VRe3N2 [P-6m2] by r²SCAN -> formation energy from the elements -0.5 eV/atom
KSr2Mg2O2F5 [I4/mmm] by r2SCAN+rVV10 -> G-modulus 59 GPa, E 147 GPa